Simulation summary

Formula, Symmetry, Case, Theory, Remark, Result
MgSiPSb, I2_12_12_1, -, DFT (r2SCAN), -, lowest optical phonon at the zone centre (negative if imaginary) 87.43 cm⁻¹
Mg2Cd4S5Se, Pmm2, -, MACE-MPA-0 (machine-learned potential), -, lowest optical phonon at the zone centre (negative if imaginary) 32.93 cm⁻¹
Cd2ZnTe3, Imm2, -, hybrid DFT (HSE06), -, computed smallest direct gap 1.659 eV
LaYMn2Ru2P4, C222, -, DFT-PBEsol, -, volume 15.3 Å³ per atom
SnBiSe3, R-3, -, r2SCAN+rVV10, doubtful: the gap is so narrow that the bands may be inverted, mean electron effective mass 0.10 electron masses
Sr2RuGa, R3m, -, r2SCAN+SOC, -, density of states within about 0.2 eV of the Fermi level 0.813 states/eV per atom
SrScAu2Ga2, P-3m1, -, HISS, -, density of states within about 0.2 eV of the Fermi level 0.327 states/eV per atom
MoPd2, I4/mmm, constrained to the TaPd2 lattice, DFT (LDA), -, density of states within about 0.2 eV of the Fermi level 0.971 states/eV per atom; mean Fermi velocity 1.886 10⁵ m/s